Ir$_{3}$O$_{7}$ (P2$_{1}$/c, no. 14) by DFT-r2SCAN -> shear modulus μ 90 GPa, tensile modulus 236 GPa
RhPtGa (Pnma, no. 62) by DFT-r2SCAN -> bulk modulus B 224 GPa
Hf$_{4}$Zr$_{16}$O$_{37}$S (P1, no. 1), compare: mixture by DFT (LDA) -> V$_{LDA}$ 11.91 Å³ per atom, energy of formation ΔE$_{f}$ (DFT-LDA) -3.635 eV per atom
Rb$_{2}$O$_{2}$ (Immm, no. 71) by DFT-r2SCAN -> formation enthalpy -1.13 eV per atom; vs observed: formation enthalpy -472 kJ/mol, or -1.223 eV/atom (298 K)
Ni$_{3}$RuPt$_{2}$ (C2/m, no. 12) by DFT-r2SCAN -> shear modulus μ 111 GPa, tensile modulus 287 GPa
LiZnBe$_{3}$AsTe$_{3}$ (P3m1, no. 156) by DFT-r2SCAN -> magnetic moment per atom 0.00 μB per atom
KTa14Si14N35 (P-6) by r²SCAN+rVV10 (remark: the magnetic order is undecided) -> largest site-resolved magnetic moment 0.08 Bohr magnetons, μ_0M_s 0.05 T, absolute value of the spin polarization at E$_{F}$ 64 %
RbCuPtS$_{3}$ (P$\bar{3}$1m, no. 162) by DFT-r2SCAN -> magnetic moment per atom 0.00 μB per atom
Ni2AsTe (P-6m2), (10-11) surface, slab: large by DFT-r2SCAN -> r2SCAN-calculated fluorine adsorption energy ΔE_F -0.06 eV
osbornite (TiN) by DFT-PBEsol -> crystallographic density D$_{x}$ 5.53 g/cm^3, energy relative to competing phases -76 meV/atom, density of states at the Fermi level 0.40 per eV per atom; vs observed: density 5.4 g/cm³ (cubic (fcc))
Sc$_{4}$Sb$_{2}$N$_{3}$ (P$\bar{3}$m1, no. 164) by DFT-r2SCAN -> magnetic moment per atom 0.00 μB per atom
AcW$_{2}$Si$_{2}$C (P4/mmm, no. 123) by DFT-r2SCAN -> magnetic moment per atom 0.00 μB per atom
Ca$_{8}$In$_{2}$O$_{11}$ (P1, no. 1), no spin by DFT-r2SCAN -> mean atomic volume 14.0 Å³ per atom
Pd$_{2}$Be(001) surface (I4/mmm, no. 139) by RPBE -> RPBE ΔE$_{ads}$(*C) 2.74 eV, RPBE adsorption energy of CH$_{3}$ 1.01 eV, DFT-RPBE adsorption energy of atomic carbon minus that of CH$_{3}$ 1.72 eV
Sr$_{3}$Cu$_{2}$Ge$_{3}$(130) surface (Cmcm, no. 63) by DFT-r2SCAN -> γ$_{surf}$ 0.72 J/m2
Ce$_{2}$HfN$_{3}$(10$\bar{1}$2) surface (P$\bar{3}$m1, no. 164) by DFT-r2SCAN (remark: on (10−12), N next to Hf, H to Ce, Hf and N) -> DFT-r2SCAN reaction barrier for NH$_{3}$ dissociation from the adsorbed molecular precursor 0.50 eV, energy of the NH$_{3}$ dissociation transition state with the r2SCAN functional -0.18 eV
Zr$_{5}$Ge$_{4}$ (P6$_{3}$/mcm, no. 193) by DFT (LDA) -> calculated band-gap energy 0.00 eV
Bi$_{2}$ThO$_{4}$Te (P4/mmm, no. 123) by r²SCAN+rVV10 -> magnetic moment per atom 0.00 μB per atom
ReB2-type MnB$_{2}$ by DFT-r2SCAN -> largest site-resolved magnetic moment 0.62 Bohr magnetons, μ_0M_s 0.00 T, absolute value of the spin polarization at E$_{F}$ 0.00 %; vs observed: MnB2 (AlB2 type, P6/mmm): saturation moment per atom 0.0833 μB (bulk magnetic measurements); MnB2 (P6/mmm): ordered moment 2.6 μB (for Mn, 77 K)
MoO3-II (P21/m) by optB86b-vdW -> formation enthalpy -2.03 eV per atom; vs observed: MoO3 (Pnma): formation enthalpy -174 kcal/mol (298 K)
TiP-type ZrAs(10$\bar{1}$2) surface (P6$_{3}$/mmc, no. 194) by DFT-r2SCAN -> γ$_{surf}$ 1.42 J/m2
NaLiMgSnSe4 (P21) by r²SCAN+rVV10 -> crystallographic density D$_{x}$ 3.69 g/cm^3, energy relative to competing phases 33 meV/atom, crystal binding energy relative to isolated atoms 3.41 eV per atom
BeAl2GeN4 (Pc) by DFT-r2SCAN -> mean atomic volume 9.8 Å³ per atom
Sc$_{6}$V$_{21}$C$_{26}$ (Fm$\bar{3}$m, no. 225) by DFT-r2SCAN -> magnetic moment per atom 0.00 μB per atom
Al$_{16}$Sb$_{19}$(10$\bar{1}$1) surface (R3, no. 146) by r²SCAN+rVV10 (remark: perhaps lowered by a distortion) -> γ$_{surf}$ 0.82 J/m2
Cu$_{24}$Ge$_{7}$Te (Imm2, no. 44) by DFT-r2SCAN -> mean atomic volume 12.7 Å³ per atom
SrCaCdF$_{6}$ (P4/nmm, no. 129) by DFT-r2SCAN -> crystallographic density D$_{x}$ 4.62 g/cm^3, energy relative to competing phases 18 meV/atom, crystal binding energy relative to isolated atoms 4.76 eV per atom
La$_{2}$Ru$_{3}$Al (R$\bar{3}$m, no. 166) by revTPSS (remark: the magnetic order is undecided) -> magnetic moment per atom 0.00 μB per atom
Ti$_{5}$V$_{3}$B$_{8}$C$_{4}$ (R$\bar{3}$m, no. 166) by DFT-r2SCAN -> formation enthalpy -0.92 eV per atom
Y$_{3}$Ga$_{5}$O$_{12}$ (Ia$\bar{3}$d, no. 230) by DFT-HSE06 -> calculated minimum vertical gap between the valence and conduction bands 5.35 eV; vs observed: band gap 6.6 eV (garnet, 298 K)
Cs$_{2}$NH$_{2}$ (C2, no. 5) by r²SCAN+rVV10 -> energy barrier for interlayer sliding 0.49 meV Å⁻², interlayer sliding barrier (at the harder gap if there are two) 0.49 meV Å⁻²
Sb$_{5}$Se$_{5}$S$_{2}$(001) surface (C2/m, no. 12) by r²SCAN+rVV10 -> γ$_{surf}$ 0.24 J/m2